Computed values

Q: What does HSE06 (relaxed in HSE06) give for molecular O2 at an interstitial site in a-InGaZnO4 with a reduced density of 5.24 g/cm³ (avg. of sites next to voids, E_C − E_F = 0, ref. O2(g)) (remark: a learned potential made the glass; not checked against measurements, and a related check on crystals missed; without dispersion)?
A: The E^f (q = 0) is 0.11 eV and the E^f (q = -2) is -0.63 eV.